Calculated properties

RuWO5 (space group I4mm), with the lattice vectors of SnWO5 by HSE06 => total magnetic moment per atom 0.57 μB/atom
Ni3Fe (space group R-3m) by PBE => total magnetic moment per atom 1.14 μB/atom [measured: Fe0.25Ni0.75 (Pm-3m): saturation moment per atom 1.22 μB (single crystal, 300 K, atomically ordered, volume magnetization)]
TiV2NbO8 (space group Pmmm), at p = 20 GPa by AM05+U => total magnetic moment per atom 0.23 μB/atom
Sc3FeC4 (space group Immm) by PBEsol => total magnetic moment per atom 0.06 μB/atom